Simulation summary

Task: estimate the LAK on r²SCAN geometries result for a Zn atom (bonded to 5 O; 3.65 Å from the defect) at an O vacancy (charge 0; the missing O was bonded to 2 Ga and 2 Zn; nearest metals Ga at 1.5 Å, Ga at 1.6 Å, Zn at 2.5 Å, Zn at 3.3 Å and Zn at 3.6 Å) in low-density a-InGaZnO4 (ρ = 5.24 g/cm³) (remark: such values missed their lab check; a learned potential made the glass).
Answer: C_Q(⁶⁷Zn) 8.7 MHz